- gas-phase dissociative ionization e⁻ + Co(NMe2) → Co + NMe2⁺ (rearranged) + 2 e⁻: CCSD(T)//ωB97X-D3(BJ) (remark: not checked against measurements; a ground state's spin is unsure) minimum energy thermochemically required for the reaction at 0 K 8.36 eV
- ScF3 in its bulk form [Pm-3m], etch reaction ScF3(s) + en(g) → ScF3(en)(g) (en = ethylenediamine): HSE06-D3(BJ)//r2SCAN+rVV10 (remark: only r2SCAN+rVV10 has a lab check's verdict) net reaction energy per atom removed 1.58 eV
- Zr [P63/mmc], in shear on (0001) along [2-1-10], other stresses relaxed: r2SCAN minimum acoustic wave modulus ρv_min² (15.8% shear strain) 4.8 GPa
- clean c(4×4)β-reconstructed AlAs(001) surface, reaction Al(CH3)3(g) → Al(CH3)2* + CH3* (dissociative adsorption) at the two atoms of one dimer (bare As and bare As), mid-block dimer, 1.28 nm² cell: RPBE//r2SCAN+rVV10 (remark: r2SCAN+rVV10 missed its lab check on barriers) activation energy from the adsorbed state 1.59 eV, transition-state energy relative to the separated reactants 1.75 eV, reverse barrier height 1.72 eV, overall energy barrier (largest rise from any state to a subsequent one) 1.75 eV
- α-cristobalite SiO2(101) with 4.9 single silanols per nm², band of the S-H stretch of SH bonded to Hf (one mode per cell) at the reacting site after the step O-HfBr3* + H2S → O-HfBr2(SH)* + HBr (earlier: HfBr4 binds at O-H and loses Br as HBr), 1.6 nm² cell: rev-vdW-DF2 (remark: the product may have lower forms) average length of the bonds undergoing the stretching vibration 1.357 Å
- Ge(100)-(2×1), with one OH and one H on each dimer, and every OH on the same side of the row, Cl atom (in ClH2Si; bonded to Si; accepting an H bond from O) of the adsorbed product of the step O-H* + SiH2Cl2 → O-SiH2Cl* + HCl, coverage 0.78 per nm²: r2SCAN on r2SCAN+rVV10 geometries (remark: the product may have lower forms) Bader charge on Cl in the ground state -0.78 e, Q_Bader of Cl (final state, incl. core-hole charge) -0.01 e, Bader electrons gained by the adsorbate upon core-hole creation (overestimates the charge transfer) 0.15
- bare (0001) surface of α-Al2O3, surface Al atom (bonded to 3 O and H; 0.4 Å above the adsorbate-free surface's top heavy atom) beside intact adsorbed SiH3Cl, at a coverage of 0.73/nm²: HSE06 ΔSCF on r2SCAN+rVV10 geometries (remark: its lab check passed, but had no case like this; partly dissociated, with a bond stretched by over 18%; at best metastable, as a reacted form is lower; a bond of the surface opens) Al 2p3/2 BE shift from the substrate signal 0.44 eV
- gas-phase dissociative electron attachment e⁻ + MgCp(vinyl) → Mg(vinyl) + Cp⁻: CCSD(T)//ωB97X-D3(BJ) (remark: not checked against measurements) minimum energy thermochemically required for the reaction at 0 K 1.92 eV
- CH3N(C)CHCO* → CH3N(C)CH* + CO* on Co(0001): rev-vdW-DF2 C–C distance at the transition state (breaking bond) 1.63 Å, ν‡ (magnitude of the imaginary frequency, fixed slab) 229 1/cm, net charge on the adsorbate at the saddle point (Bader partitioning) -0.85 e, ZPE(TS) − ZPE(reactant state) -0.07 eV
- missing O atom with F added, near the boundary of amorphous HfO2 on amorphous SiO2, at a depth of 1.5 Å in amorphous SiO2 from interface 1: HSE06 (remark: one site in one model; this method missed its lab check) defect level (+1/-1) above EV of a-HfO2 4.76 eV
- gaseous BCl3(PH3), name: trichloro(phosphine)boron: binary-encounter-Bethe (BEB) theory on G0W0 levels//ωB97X-D3(BJ) (remark: this method missed its lab check) maximum total electron-impact ionization cross section 17.3 Å²
- wurtzite zinc monoxide, complex formed by an O monovacancy and Ag replacing Zn, most stable geometry for each charge state: r2SCAN (remark: not checked against measurements) relaxation volume for q = -1, EF at the VBM -4.4 Å3, relaxation volume ΔV_rel of the -1 charge state, Fermi energy at the conduction band edge -6.1 Å3, change in formation energy per unit tensile biaxial strain in the (001) plane for charge state -1 with the Fermi level at the valence band maximum 64 meV/%, rate of change of the formation energy with uniaxial-stress tensile strain along [100], q = -1, Fermi energy at the valence band edge, lowest value over orientations 17 meV/%, strain coefficient of the formation energy (tension positive) for uniaxial loading along [100] with free lateral relaxation, most positive over orientations, charge -1, Fermi level at EV 17 meV/%
- RuTi [Pm-3m], Sc diffusion via vacancies, substituting for Ti, as a complex with a vacant Ti site: optB86b-vdW on r2SCAN geometries (remark: not checked against measurements) Eb(solute–vacancy), with Eb > 0 for attraction -0.10 eV
- Mo3Al [Pm-3n], Na replacing Mo: r2SCAN Na Bader charge 0.72 e, Na magnetic moment 0 μB, Ω_rel 4.3 Å3, nearest Na–Mo separation 2.55 Å, nearest Na–Al separation 2.76 Å
- isolated Na atom on suspended defect-free graphene, strained 2% biaxially in tension: rev-vdW-DF2 on r2SCAN+rVV10 geometries (remark: not checked against measurements) activation energy for penetration of the sheet from the site where it lands 12.81 eV
- out-diffusion of F at the ε-TaN(10-11) surface terminated by N, F_sub → F_ads at 1.2 atoms nm⁻², minimum-energy sites, subsurface site taken within the first 2.15 Å: RPBE on rescaled rev-vdW-DF2 geometries (remark: not checked against measurements; metastable, as a structure with a displaced host atom lies lower; the saddle leads to a state with a displaced host atom; not the effective barrier, as the route passes a lower minimum that would trap the atom) energy of the saddle point relative to the starting site, without zero-point energy 0.60 eV
- reaction Ru(EtCp)2* → Ru(cyclo[C(CH2CH3)CCHCHCH])(EtCp)* + H* on Ru(10-15) precovered with 5.9 NH per nm², slab area 1.69 × 10⁻¹⁴ cm² per cell: optB88-vdW//rev-vdW-DF2 (remark: the same calculation in rev-vdW-DF2 missed its lab check on clean surfaces' barriers; the layer rearranges into a higher form than its reference, and a lower one may exist; the search may have missed a lower arrangement of the layer; the barrier may be too low, as DFT didn't follow the whole path) Ea,app (from the gas-phase reactant) -0.91 eV, change in transition-state energy from the clean surface, with both energies relative to the gas 1.50 eV
- COOH(a) → CO2(a) + H(a) on the Ir(100) facet: RPBE//rev-vdW-DF2 (remark: not checked against measurements) reaction energy for separately adsorbed reactants and products 0.50 eV
- in-plane Si diffusion at the Rh(111)/TiN(111) coincidence interface (N-terminated TiN), surface cell ratio 16:13, misorientation 13.9°, ε1 = -0.4% and ε2 = -0.4% in TiN: PBEsol (remark: the same calculation in r2SCAN missed its lab check; an idealized interface) diffusion barrier of the Si_RhV_Rh pair along [-101] 1.65 eV, diffusion barrier of the Si_RhV_Rh pair along [1-21] 1.65 eV
- adsorbate-free Si(100) with buckled Si-Si dimers in a p(2×2) arrangement, Cl atom (in Cl3W; bonded to W, and to Si of the surface; one of 2 alike) of reacted WCl5 (split into Cl3W (on Si) and 2 × Cl (on Si)), at a coverage of 0.85/nm²: PBEsol ΔSCF on r2SCAN+rVV10 geometries (remark: not checked against measurements; other products may be lower) Cl 2p3/2 binding energy shift relative to Cl bonded to H in gas-phase HCl -2.67 eV
- amorphous GaZnO_x (Ga/Zn = 1/5), O atom (of a hydroxyl; neighbours Zn at 1.95 Å (which has 4 O), Zn at 2.00 Å (4 O); H at 0.983 Å; 0.98 Å from the defect) at interstitial H (charge +1; as a hydroxyl; nearest metals Zn at 2.4 Å, Zn at 2.6 Å, Zn at 3.1 Å, Ga at 3.1 Å and Zn at 3.1 Å): LAK with a full core hole on r2SCAN geometries (remark: such values missed their lab check; a learned potential made the glass) O K-edge XANES onset shift (same atom, with defect minus without) 1.75 eV, E_centroid(with defect) − E_centroid(without defect) for the same atom's O K-edge absorption 0.78 eV
- molybdenite (molybdenum(IV) sulfide) [P6_3/mmc], Ag replacing Mo: HSE06 (remark: less sure for a partly filled d or f shell; a charge may not be stable) (2-/1-) charge transition level above the VBM 1.14 eV, (2-/1-) charge transition level below the CBM 0.21 eV
- O vacancy in amorphous In2O3 (in cells of 150 atoms), mean across sites: HISS + transition-state theory with r2SCAN prefactors (remark: a learned potential made the glass; not checked against measurements; leaves out hops that are too fast for the theory, which lowers the mean) common logarithm of the vacancy jump frequency in s⁻¹ over the lowest barrier, charge state +2, at 100 °C 3.6, common logarithm of the vacancy jump frequency in s⁻¹ over the lowest barrier, charge state +2, at 250 °C 6.3, common logarithm of the vacancy jump frequency in s⁻¹ over the lowest barrier, charge state +2, at 400 °C 7.7
- Pt diffusion along the Σ3 (111)[1-10] symmetric tilt grain boundary in fcc Cu: RPBE (remark: the same calculation in r2SCAN missed its lab check) total activation energy for diffusion along [1-10] 1.99 eV, total activation energy for diffusion along [11-2] 1.99 eV, activation energy in the easiest direction minus the bulk value -0.06 eV, ΔQ + E_seg for the direction of lowest activation energy, with ΔQ = Qgb − Q_bulk -0.06 eV
- amorphous In-Ga-Zn-O (In:Ga:Zn = 5:1:3), metal with a share of the trapped electrons at an O vacancy (charge 0): LAK on r2SCAN geometries (remark: such values missed their lab check; a learned potential made the glass) mean absolute ⁷¹Ga quadrupolar coupling constant C_Q over 5 sites where that atom is Ga 18.0 MHz, minimum absolute ⁷¹Ga quadrupolar coupling constant C_Q among 5 sites where that atom is Ga 14.0 MHz, upper end of the range of unsigned ⁷¹Ga quadrupole couplings C_Q at 5 such gallium sites 27.7 MHz, site-to-site variation (1σ) in the magnitude of the ⁷¹Ga nuclear quadrupole coupling constant C_Q among 5 gallium sites 5.6 MHz
- α-tin(II) oxide, complex formed by an interstitial H atom and an interstitial H atom, charge +2, C1 symmetry, atom: the defect's H with the shorter distance to its nearest O, with 1 O as neighbours: r2SCAN (remark: the structure may be metastable in r2SCAN) Einstein frequency along the stiffest axis (all other atoms fixed) 3282 1/cm, middle principal Einstein frequency of the atom with the rest of the lattice held fixed 994 1/cm, ν̃_E (softest axis, all other atoms fixed) 712 1/cm
- alpha-gallium mononitride, complex formed by an interstitial F atom and Fe replacing Ga, M_tot = 3 μ_B at q = +1, M_tot = 4 μ_B at q = 0, metastable state at q = +1: HISS (remark: the same atoms are lower as another defect; the pair isn't bound at some charges; such values missed their lab check) effective vibrational energy ħΩ of the charge +1 state along the +1/0 configuration coordinate 25 meV, lattice relaxation energy in charge state 0, starting from the relaxed structure of charge state +1 0.76 eV, SHR in charge state 0, from the geometry of charge state +1 17, effective vibrational energy ħΩ of the charge 0 state along the +1/0 configuration coordinate 40 meV, photoluminescence linewidth at 0 K for recombination of a conduction-band electron with the defect in charge state +1 0.32 eV
- adsorbed AsH3 on the clean p(2×2)-reconstructed Si0.5Ge0.5(100) surface with buckled dimers, coverage 0.82 per nm², reacted: split into AsH2 (on Si) and H (on Si), 1 As-H bond opened: HSE06-D3//r2SCAN+rVV10 (remark: the same calculation in r2SCAN+rVV10 missed its lab check; one random arrangement of the alloy; other products may be lower) reactive chemisorption energy, gas-phase reference (negative = exothermic) -1.99 eV
- ZrSiO4 in non-crystalline form, reaction Zr-O + NH3 → Zr-NH2 + H-O of one molecule with one Zr-O bond, for one 2.19 Å bond chosen as representative, with 7 O around the Zr under attack and 1 Si plus 2 Zr around the leaving O, at 102° and 105° to the bond: r2SCAN on r2SCAN+rVV10 geometries (remark: the same calculation in r2SCAN+rVV10 missed its lab check on reaction energies; a learned potential made the glass; other bonds change too; the search is unsure in glasses with a metal; includes a lasting rearrangement of the glass) ΔE_rxn (vs. free molecule + empty glass, negative = favourable) 0.84 eV
- amorphous InZnO_x (In/Zn = 5/1), In atom (neighbours O at 2.10, 2.12, 2.16, 2.18 and 2.22 Å; nearest metal In at 3.07 Å; 2.37 Å from the defect) at an O vacancy with one H 3.6 Å away (charge 0; as H on metal; the missing O was bonded to 4 In; the metals nearest to the vacant site are In at 2.0 Å, In at 2.2 Å, In at 2.4 Å, In at 2.5 Å and In at 3.5 Å): LAK on r2SCAN geometries (remark: not checked against measurements; a learned potential made the glass; it may ionize in a larger cell; the isotropic part lacks core polarization; this form is never the stable one in HSE06) A_iso(¹¹⁵In) 103 MHz, smallest-magnitude eigenvalue of the In-115 hyperfine matrix 100 MHz, ¹¹⁵In hyperfine coupling tensor principal component (intermediate in magnitude) 100 MHz, largest-magnitude principal value of the ¹¹⁵In hyperfine tensor 108 MHz
- amorphous In-Ga-Zn oxide (In:Ga:Zn = 2:1:2), In atom (bonded to 4 O; to 5 O without the defect; 2.61 Å from the defect) at interstitial H (charge +1; as a hydroxyl; nearest metals In at 2.6 Å, In at 2.7 Å, Ga at 2.7 Å, In at 2.8 Å and In at 3.0 Å): LAK on r2SCAN geometries (remark: such values missed their lab check, which had only other elements; a learned potential made the glass; the sign means little, as η is near 1) ¹¹⁵In quadrupole coupling C_Q (eQV_zz/h) -179 MHz
- AlP (space group F-43m) doped with 3.8×10²⁰ cm⁻³ Mg occupying 1.56% of the Al sublattice, periodic dopants in charge state q = 0, undoped lattice parameters from r2SCAN: r2SCAN (remark: the same calculation in HSE06 missed its lab check) spin-orbit-induced change in the Drude effective mass of the dopant-free host with the same number of holes in rigid bands 8 %